With DFT (PBEsol), we obtain for an interstitial hydrogen atom (H_i) in cubic BAs in F-43m (charge state -1) (remark: from a small supercell, whose images affect the defect strongly) a distance from H to As (the 4th to 6th nearest As) of 2.51 Å and a stretching force constant between H and As (the 4th to 6th nearest As) of 0.7 eV/Å².